C substituting for N in Y2InN (R-3m) (1 in 7) was studied in OFR2, where its density of states within about 0.4 eV of the Fermi level equals 0.520 states/eV per atom.
A neutral Zn vacancy (14-fold site) in MgCu2Zn10 (P-1) (26-atom cell) was studied in hybrid DFT (HSE06), where its density of states within about 0.4 eV of the Fermi level equals 0.240 states/eV per atom.
trigonal Hf2PdNi3Al2 (P3m1) was studied in DFT (LDA), where its density of states within about 0.4 eV of the Fermi level equals 0.569 states/eV per atom.
Cu substituting for Co (site 1 of 2) in Ti6Co7Al16 (Fm-3m) (1 in 7) was studied in DFT (r2SCAN), where its density of states within about 0.4 eV of the Fermi level equals 0.602 states/eV per atom.